Calculated properties

## a-InGaZnO₄ at a low density of 4.75 g/cm³, Ga atom (neighbours O at 1.81, 1.83, 1.94 and 1.97 Å; nearest metal Zn at 2.87 Å), defect-free, quenched sample 7
r2SCAN ΔSCF results
remark: not checked against measurements; a learned potential made the glass
core-electron binding energy shift ΔCEBE of Ga 2p from the Ga mean in the defect-free film: 0.31 eV